Simulation summary

We ran r2SCAN on V_{N}⁰ (next to 1 Ti and 5 Zr) in NbTiZr₂N₄ (P4mm, #99) (32 atoms per supercell) and found that its average outward breathing displacement of the defect's nearest neighbours is 0.025 Å and its displacement d_max of the most displaced host atom is 0.072 Å.
We ran optPBE-vdW on Te_{S} in Al₂SSe₂ (I4₁md, #109) (1 in every 6 substituted) and found that its substitution energy E_sub is 1.08 eV.
When the (101̄0) surface of Ru₃Sc₃BP₂ (P6̄2m, #189) (16.9 Å slab) is calculated with PBEsol, the theoretical bandgap energy is 0.00 eV.
We ran HSE06 on As_{P} (3-fold site) in Ni₁₂Yb₂P₇ (P6̄, #174) (1 in every 14 substituted) (remark: doubtful: the average over energy may be far from the value at the Fermi level itself, and can even change the other way) and found that its D(E) averaged from about 0.4 eV below to about 0.4 eV above E_F is 0.407 states/eV per atom.
When the (112̄0) surface of Zn₄KP₃ (R3̄m, #166) (6.0 Å slab) is calculated with LDA (remark: doubtful: it includes the strain energy of another functional's geometry), the surface formation energy is 0.69 J/m^2.
When Y₆P₂SbAs₃ (Cm, #8) is calculated with PBEsol, the theoretical bandgap energy is 0.00 eV.
When Au_{Ni} in NiRb₂As₂ (C2/c, #15) (1 in every 6 substituted) is calculated with HSE06 (remark: doubtful: it includes the strain energy of another functional's geometry), the substitution energy E_sub is 1.04 eV.
We ran r2SCAN on the (100) surface of Rh2Si (Pnma) (5.4 Å film) and found that its average nearest-neighbor distance is 2.434 Å, its slab thickness between the outermost nuclei is 4.766 Å and its closest atom–atom distance is 2.376 Å.
We ran HSE06 on the (110) surface of Mn₃Ta₂Hf (P4/mmm, #123) (4.3 Å slab) and found that its magnetic moment per atom is 1.08 μB/atom.
When the (100) surface of Zn₂AgPd₈ (C2/m, #12) (13.1 Å slab) is calculated with r2SCAN, the D(E) averaged from about 0.2 eV below to about 0.2 eV above E_F is 0.737 states/eV per atom.
We ran r2SCAN on AgAuTiMg (F4̄3m, #216) and found that its D(E) averaged from about 0.4 eV below to about 0.4 eV above E_F is 0.575 states/eV per atom.
We ran HSE12s on HfSnS2Te2 (Cm) and found that its D(E) averaged from about 0.4 eV below to about 0.4 eV above E_F is 0.208 states/eV per atom.
When GaAlLiSc₂ (Pmc2₁, #26) is calculated with r2SCAN, the theoretical bandgap energy is 0.00 eV.
We ran HSE06 on the (010) surface of AlGaInP₃ (Cc, #9) (5.9 Å slab) and found that its theoretical bandgap energy is 1.34 eV.
When a neutral S vacancy (site 5 of 5) in Nb2W2S5Se3 (Cm) (24-atom cell) is calculated with r2SCAN, the D(E) averaged from about 0.4 eV below to about 0.4 eV above E_F is 0.210 states/eV per atom.
When AlPtMo₅Ti (Pmm2, #25) is calculated with PBEsol+DMFT, the largest persistent d-electron local moment in the paramagnet is 0.153 μ_B and the largest instantaneous d-shell magnetic moment is 1.778 μ_B.
We ran r2SCAN+SOC on the (100) surface of CsAsF₄ (C2, #5) (15.2 Å slab) (remark: doubtful: it includes the strain energy of another functional's geometry) and found that its surface formation energy is 0.09 J/m^2.
We ran r2SCAN+SOC on NbZr₄C₂N₃ (R3m, #160) and found that its D(E) averaged from about 0.4 eV below to about 0.4 eV above E_F is 0.261 states/eV per atom.
When Sc₃GeTe₂ (Fddd, #70) is calculated with r2SCAN, the unit-cell parameter a is 8.200 Å, the b is 11.56 Å, the cell length c is 24.38 Å, the ρ_calc is 5.321 g/cm3, the average nearest-neighbor distance is 2.779 Å and the closest atom–atom distance is 2.707 Å.
When a two-dimensional crystal of InSiTe₃ (P3̄1m, #162) (layer number N = 1) is calculated with HSE06+D3, the theoretical lowest direct bandgap is 1.538 eV and the directionally averaged hole effective mass (harmonic mean) is 0.326 m0.
We ran r2SCAN on Al₂In₃Sb₅ (Imm2, #44) and found that its theoretical bandgap energy is 0.75 eV.
When Nb-site vanadium in L12 Ru₃Nb (1 in every 8 substituted) is calculated with HSE06, the D(E) averaged from about 0.4 eV below to about 0.4 eV above E_F is 0.823 states/eV per atom.
When Se_{Ge}⁰ (next to 1 S, 4 Se and 1 Te) in Ge₆SSe₂Te₃ (P1, #1) (24 atoms per supercell) is calculated with r2SCAN, the theoretical gap between the highest occupied and lowest unoccupied levels is 0.000 eV.
When As_{Si} in Y₄SiPTe₂ (P2/m, #10) (1 in every 4 substituted) is calculated with HSE06, the D(E) averaged from about 0.4 eV below to about 0.4 eV above E_F is 0.266 states/eV per atom.
We ran r2SCAN on V_{Br}⁰ (site 2 of 2) in TlScK₂Br₆ (R3, #146) (30 atoms per supercell) (remark: doubtful: the cells may differ in a second way, such as a distortion that only some of them made, so their differences needn't come from the stated change) and found that its theoretical maximum gap around the Fermi energy is 3.433 eV.
When LaYGa2Al2 (P-3m1) is calculated with OFR2, the D(E) averaged from about 0.4 eV below to about 0.4 eV above E_F is 0.528 states/eV per atom.
When a (101̄0)-cut slab of In₃PdIr₂Mg₃ (film thickness ~13 Å, plane indexed on the ordered lattice, Al replacing the outermost In atoms) is calculated with HSE06, the theoretical bandgap energy is 0.00 eV.
When Ir_{Sn} in α-Sn (Fd3̄m, #227) (1 in every 32 substituted) is calculated with r2SCAN+SOC, the substitution energy E_sub is 1.43 eV.
When the (010) surface of Zn₃MgSeTe₃ (Cm, #8) (10.7 Å slab) is calculated with BEEF-vdW (remark: doubtful: it includes the strain energy of another functional's geometry), the surface formation energy is 0.26 J/m^2.
We ran HSE06 on Mo_{Mg} in MgC₂ (P4₂/mnm, #136) (1 in every 16 substituted) (remark: doubtful) and found that its theoretical maximum gap around the Fermi energy is 1.574 eV.
We ran r2SCAN-L on W substituting for Sn in Sr2SnO4 (Cmce) (1 in 4) and found that its net spin magnetization integrated over the cell is 2 μ_B and its maximum site-projected spin moment is 1.430 μ_B.
When the (100) surface of Al₅Ni₂Nb (I4/mmm, #139) (9.8 Å slab) is calculated with r2SCAN, the theoretical bandgap energy is 0.00 eV.